{"formula": "Rh3Ni3Ru2Al8", "sg": "P4/mmm", "case": "P4/mmm order with 83% unlike pairs", "xc": "DFT (PBEsol)", "formation energy [eV per atom]": -0.8}
{"formula": "ZnGeO3", "sg": "R-3", "xc": "N12", "remark": "doubtful: it includes the strain energy of another functional's geometry", "formation energy [eV per atom]": -1.6}
{"formula": "ScSnF5", "sg": "Immm", "xc": "WC", "remark": "doubtful: it includes the strain energy of another functional's geometry", "formation energy [eV per atom]": -3.2}
{"formula": "YBiO2Te", "sg": "P21/m", "xc": "DFT (PBEsol)", "formation energy [eV per atom]": -2.0}
{"formula": "NiPt3Se4", "sg": "Fmmm", "xc": "DFT (PBEsol)", "formation energy [eV per atom]": -0.2}
{"formula": "ordered ZnSe0.5Te0.5", "sg": "P3m1", "xc": "DFT (PBEsol)", "formation energy [eV per atom]": -0.5}
{"formula": "CaTiPb2O6", "sg": "F-43m", "xc": "DFT-LDA", "remark": "doubtful: it includes the strain energy of another functional's geometry", "formation energy [eV per atom]": -2.2}
{"formula": "Pb3SnSeSTe2", "sg": "Pm", "case": "Pm order with 40% unlike pairs", "xc": "r2SCAN meta-GGA", "formation energy [eV per atom]": -0.5}
{"formula": "PdAu3In6", "sg": "P3m1", "xc": "MACE-MPA-0 (machine-learned potential)", "formation energy [eV per atom]": -0.3}
{"formula": "ZnSnO3", "sg": "Amm2", "xc": "WC", "formation energy [eV per atom]": -1.3}
{"formula": "Cd2HgZn2Te5", "sg": "I-4m2", "xc": "r2SCAN meta-GGA", "formation energy [eV per atom]": -0.5}
{"formula": "Ag2CdSiS2Se2", "sg": "C2", "xc": "PET-MAD-S 1.6 (machine-learned potential)", "formation energy [eV per atom]": -0.5}
{"formula": "Ba2HfSe4", "sg": "I4/mmm", "xc": "HSE06 hybrid DFT", "formation energy [eV per atom]": -2.0}
{"formula": "Au4TeSe5", "sg": "I4/m", "xc": "rev-vdW-DF2", "remark": "doubtful: it includes the strain energy of another functional's geometry", "formation energy [eV per atom]": 0.0}
{"formula": "PdSi", "sg": "F-43m", "xc": "HSE06 hybrid DFT", "formation energy [eV per atom]": 0.0, "measured": "PdSi (Pnma): formation enthalpy = -57.7 kJ/mol (298 K)"}
{"formula": "La2Pd4Ga3Si", "sg": "P-4m2", "xc": "DFT (PBEsol)", "formation energy [eV per atom]": -0.9}
{"formula": "Au7Al", "sg": "P-1", "xc": "DFT (PBEsol)", "formation energy [eV per atom]": -0.1}
{"formula": "C5H5Br3GaN", "sg": "P21/c", "xc": "PET-MAD-S 1.6+D3(BJ) (machine-learned potential)", "formation energy [eV per atom]": -0.4}
{"formula": "In2Pb", "sg": "Fm-3m", "xc": "DFT (PBEsol)", "formation energy [eV per atom]": 0.1}
{"formula": "Ir2NiSn", "sg": "P4/mmm", "xc": "r2SCAN meta-GGA", "formation energy [eV per atom]": 0.0}
{"formula": "UIrSi2", "sg": "Immm", "xc": "MS1", "remark": "doubtful: it includes the strain energy of another functional's geometry", "formation energy [eV per atom]": -0.4}
{"formula": "BaAgPO4", "sg": "P-42c", "xc": "r2SCAN meta-GGA", "formation energy [eV per atom]": -2.3}
{"formula": "In2B2PSb3", "sg": "R3m", "xc": "mBEEF", "remark": "doubtful: it includes the strain energy of another functional's geometry", "formation energy [eV per atom]": 0.3}
{"formula": "Sc4Ru3Pd", "sg": "Cmmm", "xc": "AM05", "remark": "doubtful: it includes the strain energy of another functional's geometry", "formation energy [eV per atom]": -0.6}